{"compound": "AlOs", "space_group": "Pm-3m", "system": "phosphorus trapped by the aluminum vacancy, P coordinated by 8 Os and 6 Al, vacancy formation energy included, P from PH3 releasing H2, removed Al referenced to elemental Al", "method": "PBEsol on rescaled r²SCAN geometries", "remark": "not checked against measurements", "dissolution energy neglecting zero-point vibrations [eV]": -0.06, "solution energy including r2SCAN zero-point energy [eV]": -0.25}
{"compound": "polar orthorhombic (Pca21) ZrO2", "system": "clamped to the polar phase's (011) plane at +2% biaxial strain, in its own lowest orientation", "method": "r²SCAN+rVV10", "remark": "not checked against measurements", "shortest axis of the pseudocubic unit cell [Å]": 5.066, "second-longest pseudocubic lattice parameter [Å]": 5.102, "longest edge of the pseudocubic cell [Å]": 5.376}
{"compound": "c-CeO2(100) (fluorite, Fm-3m, free-standing slab, 6 cation layers)", "system": "1 HCl adsorbed on each surface per 29 Å² cell", "method": "r²SCAN+rVV10", "remark": "not checked against measurements", "average bond length of surface OH bridging 2 metal atoms [Å]": 2.30, "average net charge from Bader analysis of surface OH attached to 2 metal centers [e]": -0.62}
{"compound": "Si4O5N2 on Si(001)", "system": "added F atom (bonded to 1 Si at 1.66 Å; 0.6 Å into the Si from the interface) at a regular Si-Si bond with added F (charge +1; 0.9 Å into the Si from the interface) in a stack", "method": "PBEsol ΔSCF on HSE06 geometries", "remark": "atoms' shifts narrowly missed their lab check; one small model of the interface", "Si-VBM-referenced F 1s binding energy E_b with single-line calibration to experiment [eV]": 686.58}